Simulation summary

## HfZrO$_4$ (#7), Pt interstitial migration, an ordered alloy, path: the lowest for long-range travel along one line, charge +2
DFT-HSE06 results
remark: a rival form or path lies close; not checked against measurements
lowest eigenvalue of the saddle-point elastic dipole tensor relative to the orientation-averaged ground state (positive for lattice expansion): -14.3 eV
intermediate principal value of the saddle-point elastic dipole tensor relative to the orientation-averaged ground state (positive = expansive): 5.8 eV
highest principal value of the activation elastic dipole tensor (saddle point minus orientation-averaged ground state, positive for expansion): 26.5 eV

## ferroelectric orthorhombic HfO$_2$, O-vacancy-assisted migration of O-site F, path: the lowest for long-range travel along one line, charge +3
DFT-HSE06 results
remark: the pair may not be bound; a rival form or path lies close; not checked against measurements
lowest eigenvalue of the saddle-point elastic dipole tensor relative to the orientation-averaged ground state (positive for lattice expansion): -3.3 eV
intermediate principal value of the saddle-point elastic dipole tensor relative to the orientation-averaged ground state (positive = expansive): -0.9 eV
highest principal value of the activation elastic dipole tensor (saddle point minus orientation-averaged ground state, positive for expansion): 9.8 eV

## bcc Nb, Nb-vacancy-assisted migration of Nb-site W, path: the lowest for long-range travel
DFT-PBEsol results
remark: a rival form or path lies close; an unconfirmed saddle; this method missed its lab check
lowest eigenvalue of the saddle-point elastic dipole tensor relative to the orientation-averaged ground state (positive for lattice expansion): -4.8 eV
intermediate principal value of the saddle-point elastic dipole tensor relative to the orientation-averaged ground state (positive = expansive): 2.1 eV
highest principal value of the activation elastic dipole tensor (saddle point minus orientation-averaged ground state, positive for expansion): 2.1 eV

## CuAu-I ordered InGaAs2 (P-4m2), Li migration by the interstitial mechanism, an ordered alloy, path: the lowest for long-range travel within one plane, charge +1
DFT-HSE06 results
remark: a rival form or path lies close; not checked against measurements
lowest eigenvalue of the saddle-point elastic dipole tensor relative to the orientation-averaged ground state (positive for lattice expansion): -0.5 eV
intermediate principal value of the saddle-point elastic dipole tensor relative to the orientation-averaged ground state (positive = expansive): 1.1 eV
highest principal value of the activation elastic dipole tensor (saddle point minus orientation-averaged ground state, positive for expansion): 2.0 eV

## hexagonal GaN, Fe interstitial migration, path: the lowest for long-range travel within one plane, charge +2
DFT-r2SCAN results
remark: the supercell may bias an open shell's anisotropy; not checked against measurements
lowest eigenvalue of the saddle-point elastic dipole tensor relative to the orientation-averaged ground state (positive for lattice expansion): 0.6 eV
intermediate principal value of the saddle-point elastic dipole tensor relative to the orientation-averaged ground state (positive = expansive): 2.9 eV
highest principal value of the activation elastic dipole tensor (saddle point minus orientation-averaged ground state, positive for expansion): 6.3 eV

## 3C-SiC, Ge interstitial migration, path: the lowest for long-range travel, charge +4
DFT-r2SCAN results
remark: not checked against measurements
lowest eigenvalue of the saddle-point elastic dipole tensor relative to the orientation-averaged ground state (positive for lattice expansion): -3.9 eV
intermediate principal value of the saddle-point elastic dipole tensor relative to the orientation-averaged ground state (positive = expansive): 6.3 eV
highest principal value of the activation elastic dipole tensor (saddle point minus orientation-averaged ground state, positive for expansion): 12.7 eV

## diamond-cubic Ge (#227), Cl interstitial migration, path: the lowest for long-range travel, charge +1
DD-r²SCAN results
remark: a rival form or path lies close; the same calculation in r2SCAN missed its lab check
lowest eigenvalue of the saddle-point elastic dipole tensor relative to the orientation-averaged ground state (positive for lattice expansion): -2.5 eV
intermediate principal value of the saddle-point elastic dipole tensor relative to the orientation-averaged ground state (positive = expansive): -1.7 eV
highest principal value of the activation elastic dipole tensor (saddle point minus orientation-averaged ground state, positive for expansion): 9.1 eV